Calculated properties

Compound, Symmetry, Case, Functional, Remark, Result
bcc-Mo(001)/C/bcc-Mo(001) with an interfacial C areal density of 6.7 nm⁻², -, "listed from the bottom up, close-packed rows parallel", DFT-r2SCAN, an idealized interface; a lower electronic state may exist, average net charge of the interlayer's carbon atoms from Bader partitioning -1.57 e; d_min(C-Mo) 2.01 Å
"Ru(0001), with a quarter layer of O in hcp hollows (2×2)", -, "band of the symmetric Ru-O stretch of O bonded to Mo and two Ru (one mode per cell) at the reacting site after the step MoO2Cl2 → MoO2Cl* + Cl*, 1.0 nm² cell", r2SCAN+rVV10, the product may have lower forms, "average length of the stretching bonds 2.107 Å; interatomic force constant along the bond axis, from the Cartesian Hessian 4.9 eV/Å²"
ZnSe (F-43m) with Na on 6.25% of the Zn sites (1.4×10²¹ cm⁻³), -, "periodic array of neutral dopants, at the undoped r2SCAN lattice", DFT-r2SCAN, the same calculation in HSE06 missed its lab check, "effect of spin-orbit interaction on the optical effective mass m*_opt (pure host, rigid bands, equal hole count) 26 %"
N2H4* + Cl* → NH2NH* + HCl* on Rh(100), -, -, harmonic transition-state theory on rev-vdW-DF2, "this method missed its lab check on barriers; only an estimate, as no saddle converged; a reactant or product has no intact minimum", base-10 logarithm of the per-site forward rate constant in s⁻¹ at 200 °C and unit coverages -3.3; base-10 logarithm of the per-site forward rate constant in s⁻¹ at 300 °C and unit coverages -0.5; base-10 logarithm of the per-site forward rate constant in s⁻¹ at 400 °C and unit coverages 1.5
cluster of 4 Ag atoms on the bare RuAl(110) surface, -, "lowest form found, unreacted with the surface", r2SCAN+rVV10, this method missed its lab check; the program warned about an electronic state; the slab's magnetism may be an artefact, per-atom dissociation energy of the supported cluster into isolated adatoms 0.26 eV; E_detach (one atom to an isolated adatom) 0.45 eV; energy per atom above the bulk-metal reference 0.13 eV; binding energy per atom relative to free atoms (positive = bound) 3.04 eV; energy required to break up into separate 2- and 2-atom clusters on the surface 0.48 eV
zero-bias (short-circuit) FE-ZrO2(001) (Pca2_1) capacitor with two LaO-terminated LaNiO3(001) contacts, -, "8 cation planes thick, cubic perovskite LaNiO3 strained to fit the film, abrupt single-domain model, polarization counted from cubic fluorite", self-consistent HSE06 on r2SCAN+rVV10 geometries, the same calculation in HSE06 missed its lab check; the electrode is strained by up to 5.7%; an electrode reconstructed; a hybrid is unreliable in the metal, electron Schottky barrier height with polarization pointing away from the interface 2.96 eV; Φ_n (P pointing toward the interface) 2.07 eV; p-type SBH (polarization away from the interface) 2.55 eV; φ_Bp at the interface where P points from the film into the electrode 3.44 eV
amorphous In-Ga-Zn oxide (In:Ga:Zn = 4:1:1), -, "O atom (bonded to 3 In; 3.78 Å from the defect) at an O vacancy holding two H (charge +2; as one H on metal and a hydroxyl; the missing O was bonded to 3 In and 1 Zn; nearest metals In at 2.1 Å, In at 2.3 Å, Zn at 2.3 Å, In at 2.6 Å and Ga at 3.3 Å)", LAK on r2SCAN geometries, such values missed their lab check; a learned potential made the glass, oxygen-17 quadrupolar coupling C_Q 5.33 MHz
Si vacancy containing 4 H atoms close to the interface between Si2N2O and the underlying Si(001), -, 3.5 Å into the Si from interface 1, DFT-HSE06, one site in one model; a broken-symmetry spin state; not checked against measurements, "energy change on passivation, with atoms exchanged with H2 molecules and the Fermi level at the centre of the silicon band gap (negative if energy is released) -3.89 eV"
3C-SiC, F-43m, "Au on Si's site, 3C polytype, charge +1, spin 1, about C1 symmetry, nucleus: C with 4 Si at 1.88 to 1.89 Å, 5.48 Å from the atom with the most spin, mean of 2 alike", r2SCAN on HSE06 geometries, the ground state is unsure; in a test radical the isotropic part was over 25% off the all-electron value, isotropic ¹³C hyperfine coupling constant 8.75 MHz; anisotropic ¹³C HFC A_aniso (A∥ = A_iso + 2A_aniso) 2.25 MHz
Nb, "Im-3m, cubic", "suspended 0.46 nm diameter [100]-oriented nanowire, 3 atoms per repeat", DFT-r2SCAN, "magnetic here, unlike the bulk, perhaps spuriously", mean relative bond-length change Δd/d_0 on relaxing the ideal bulk-truncated structure -7.3 %; maximum wire width measured from nucleus to nucleus 2.4 Å
"hydroxylated β-Ga2O3(010), with 5.8 terminal OH and 5.8 bridging OH per nm²", -, "recoil ejection of H from the surface, kick along the outward normal to the H atom, which has 1 H-O bond to the surface and is outermost, 1.37 nm² cell at 0 K, one trajectory after a recoil of 5.703 eV", r2SCAN molecular dynamics, -, vertical rise Δz of H at 1.79 fs 0.53 Å; vertical rise Δz of H at 4.55 fs 1.04 Å; vertical rise Δz of H at 9.21 fs 1.54 Å; vertical rise Δz of H at 15.95 fs 2.05 Å; vertical rise Δz of H at 23.96 fs 2.56 Å
the reaction Mo(N(CH3)2)3(NH2)* + H* → Mo(N(CH3)2)2(NH2)* + HN(CH3)2* on Mo/N-terminated β-Mo2N(001), -, -, optB88-vdW//rev-vdW-DF2, "the same calculation in rev-vdW-DF2 missed its lab check; the saddle is only one stage's, and another may be higher; DFT didn't follow the whole path", barrier height from the separately adsorbed reactants 1.76 eV